Q: What does r2SCAN+rVV10 shifted to the HSE06 gap give for ZnRbIBr2 [P21/m]?
A: The energy at which direct absorption first reaches 1 per micrometre is 4.71 eV, the computed absorption onset relative to the band gap is 0.03 eV, the energy at which direct absorption first reaches 10 per micrometre is 5.22 eV, the direct optical absorption coefficient α at λ = 589 nm is 0.00 per μm and the ideal solar cell efficiency for a 0.5 μm thick absorber with direct absorption only is 0.0 %.

Task: estimate the r2SCAN result for Hf2FeCo2 [Immm].
Answer: average Bader charge of Hf 1.43 e, average Bader charge of Fe -0.26 e and average Bader charge of Co -1.30 e